SrTaNO2 (Pmc21), -2% axial strain in the [010] direction by r2SCAN => volume 13.2 Å³ per atom
YAu4Ag2 (I4/mmm), -1% biaxial strain in the (001) plane by PBEsol => volume 18.5 Å³ per atom
Ni2Co2PtAl5 (C2/m), at the lattice parameters of Ir2Co2PtAl5 by PBEsol => density of states within about 0.2 eV of the Fermi level 0.564 states/eV per atom, spin polarisation near the Fermi level -0.02 %, largest spin moment on one atom 0.312 μB
Ba2Pd4AuBi3 (P-4m2) by r2SCAN => density 9.922 g/cm³, mean distance to the nearest neighbour 2.926 Å, lattice constant a 4.875 Å, lattice constant c 10.73 Å, mean distance from the Bi site to its first shell of neighbours 2.767 Å
IBr3 (P-1) by rev-vdW-DF2 => volume 34.1 Å³ per atom
MoCo5Al2 (R-3m) by LDA => computed band gap 0.00 eV
Co2Pt (P-3m1) by PBEsol => lattice constant a 2.614 Å, lattice constant c 6.223 Å, density 14.11 g/cm³, mean distance to the nearest neighbour 2.468 Å
Pd5Zn3 (Cmmm), (010)-plane biaxial strain: +3% by OFR2 => density of states within about 0.2 eV of the Fermi level 0.388 states/eV per atom
Hf6NO (P-3), (0001)-plane biaxial strain: +2% by mBEEF => density of states within about 0.4 eV of the Fermi level 0.548 states/eV per atom
Hf4WMn5 (P4/mmm) by WC => density of states within about 0.2 eV of the Fermi level 0.882 states/eV per atom, spin polarisation near the Fermi level -39.93 %, largest spin moment on one atom 0.876 μB
Ba2HfSTe2Se (Immm), +1.6% biaxial strain in the (010) plane by PBEsol => volume 32.3 Å³ per atom
C10H10AuN2Se8 (P-1) by HSE06+D3(BJ) => computed band gap 0.19 eV
Na3Ba3As2Bi (P-62m), at 1.5 GPa by HSE06 => computed band gap 1.37 eV
Y4AlP5 (I4/m) by PET-OMAD-S (machine-learned potential) => formation energy -1.33 eV per atom
La4SbSe2S (Fmmm) by vdW-DF-cx (remark: doubtful: it includes the strain energy of another functional's geometry) => formation energy -1.91 eV per atom
TiNb3Co2Si4 (C2) by r2SCAN => volume 13.9 Å³ per atom
Ca2Al3GaB4O14 (R3) by PBEsol => formation energy -2.77 eV per atom
Li2HgGeS2Se2 (Fmm2), (001) biaxial strain, ε_∥ = +2%, ε_⊥ = 0 by evGW0@r2SCAN => computed smallest direct gap 2.561 eV
NdNi4Cu (Cmmm), +0.75% biaxial strain in the (001) plane by PBEsol => lattice constant a 4.862 Å, lattice constant b 8.533 Å, lattice constant c 3.927 Å, density 9.021 g/cm³, mean distance to the nearest neighbour 2.474 Å, longest distance from Nd to its first shell of neighbours 3.144 Å
CaSbAsO6 (P312) by r2SCAN => volume 12.5 Å³ per atom
PbSn2HgTe4 (Cmmm) by PET-OMat-S (machine-learned potential) => energy relative to the P2/m order 1.903 meV/atom
VMoCo8 (P4/m) by BLYP (remark: doubtful) => computed band gap 0.00 eV
Ir3Pd (Pmmn) by PBEsol+DMFT => largest lasting moment of a d shell in the paramagnet 0.064 μB, largest instantaneous moment of a d shell 0.849 μB, mass enhancement of the quasiparticles 1.022
SnGe3P4 (Pm) by LDA (remark: doubtful: it includes the strain energy of another functional's geometry) => energy relative to the C2/m order 4.036 meV/atom
CdHgS2 (R3m), (10-10)-plane biaxial strain: +1.5% by PBEsol => energy relative to the unstrained cell 2.722 meV/atom, mean in-plane stress, positive in tension 1.159 GPa
MoRhCoCu (F-43m) by MACE-MPA-0 (machine-learned potential) (remark: not the ground state) => formation energy 0.09 eV per atom
Ca2Pd2Sn3Ge (Cm) by r2SCAN => density of states within about 0.2 eV of the Fermi level 0.334 states/eV per atom
K2PtI3Br (Amm2) by r2SCAN (remark: without LO-TO splitting) => highest zone-center phonon frequency 201 cm⁻¹
MgIn2HfO6 (R-3), -0.5% axial strain in the [1-100] direction by r2SCAN => energy relative to the unstrained cell 0.251 meV/atom, uniaxial stress, positive in tension -1.063 GPa
Mg5TeSe4 (Immm) by r2SCAN => hole mass (harmonic mean over directions) 0.453 m_e
Si5Ge3C2 (Cm), at 9 GPa by r2SCAN => volume 15.4 Å³ per atom
Zn4Mg3Se3Te4 (R3m) by vdW-DF2 => mean electron effective mass 0.10 electron masses